{"compound": "Cr2TeO6", "space_group": "P42/mnm", "method": "harmonic phonons in HSE06 (as a correction to r²SCAN's, with PBEsol+U's Born charges)", "rms vibrational amplitude of oxygen along a single axis at 298 K with the HSE06 hybrid functional [Å]": 0.066, "centroid of the O partial phonon DOS (HSE06) [1/cm]": 511}
{"compound": "Mg3NiO4", "space_group": "Pm-3m", "method": "harmonic phonons in HSE06 (as a correction to r²SCAN's, with PBEsol+U's Born charges)", "rms vibrational amplitude of oxygen along a single axis at 298 K with the HSE06 hybrid functional [Å]": 0.063, "centroid of the O partial phonon DOS (HSE06) [1/cm]": 445}